Crystal  Case  Method  Remark  Result
SiO2 layer on the (110) surface of silicon  Si atom (bonded to 2 O at 1.61 to 1.62 Å, 1 S at 2.11 Å and 1 Si at 2.33 Å; bonded to the added S; 1.3 Å into the amorphous SiO2 from the interface) at a Si dangling bond (backed by two O and one Si) with added SH (charge 0; 2.1 Å into the amorphous SiO2 from the interface) in a stack  r2SCAN ΔSCF on HSE06 geometries  atoms' shifts narrowly missed their lab check; one small model of the interface; the frozen core made Si's shifts 12% too large in test molecules; includes this model's interface dipole  ΔE_B(Si 2p) referenced to the mean E_B inside the Si without the defect 2.31 eV
SiO2 on the polar faces of 4H-SiC  Si atom (bonded to 3 C at 2.13 to 2.18 Å and 3 Si at 2.49 to 2.56 Å; 1.2 Å from the defect's centre; 3.4 Å into the 4H-SiC from the interface at the Si face (0001) of 4H-SiC) at a C vacancy (charge -2; 3.8 Å into the 4H-SiC from the interface at the Si face (0001) of 4H-SiC) in a stack  r2SCAN ΔSCF on HSE06 geometries  atoms' shifts narrowly missed their lab check; one small model of the interface; the frozen core made Si's shifts 12% too large in test molecules  Si 2p chemical shift relative to the same atom in the absence of the defect -1.45 eV
4H-SiC  interstitial Co atom, 4H polytype, charge -1, atom: Si with 4 C at 1.88 to 1.95 Å and 1 Co at 2.22 Å, 2.2 Å from the defect  PBEsol ΔSCF on r2SCAN geometries  such values missed their lab check; the frozen core may make Si's shifts 10 to 20% too large  Si 2p core-level shift relative to the same site in the perfect crystal -0.51 eV; Si 2p core-level shift with respect to the site-averaged pristine bulk value -0.49 eV
GaN capped with SiO2 on its polar surfaces  Si atom (bonded to 3 O at 1.62 to 1.65 Å and 1 Ga at 2.49 Å; 2.9 Å from the defect's centre; 1.7 Å into the amorphous SiO2 from the interface at the Ga face (0001) of GaN) at an O vacancy with added H (charge -1; 0.9 Å into the amorphous SiO2 from the interface at the Ga face (0001) of GaN) in a stack  HSE06 ΔSCF  atoms' shifts narrowly missed their lab check; one small model of the interface; atoms move off their sites; the frozen core made Si's shifts 12% too large in test molecules  Si 2p core-electron binding energy shift (ΔCEBE), zeroed at the interior average of the amorphous SiO2 film without the defect -2.05 eV
SiO2 on Si3N4  Si atom (bonded to 1 O at 1.62 Å and 3 N at 1.75 to 1.77 Å; 3.6 Å from the defect's centre; 1.6 Å into the amorphous Si3N4 from the interface) at an N vacancy with added Cl (charge 0; 1.9 Å into the amorphous SiO2 from the interface) in a stack  HSE06 ΔSCF  atoms' shifts narrowly missed their lab check; one small model of the interface; atoms move off their sites; the frozen core made Si's shifts 12% too large in test molecules  Si 2p core-electron binding energy shift (ΔCEBE), zeroed at the interior average of the amorphous Si3N4 film without the defect 0.88 eV
Si4O5N2 layer on the (001) surface of silicon  Si atom (bonded to 1 O at 1.65 Å, 2 N at 1.75 to 1.80 Å and 1 Si at 2.48 Å; 1.4 Å from the defect's centre; 3.8 Å into the amorphous Si4O5N2 from the interface) at an O vacancy (charge 0; 4.2 Å into the amorphous Si4O5N2 from the interface) in a stack  r2SCAN ΔSCF on HSE06 geometries  atoms' shifts narrowly missed their lab check; one small model of the interface; the frozen core made Si's shifts 12% too large in test molecules; includes this model's interface dipole  ΔE_B(Si 2p) referenced to the mean E_B inside the Si without the defect 3.23 eV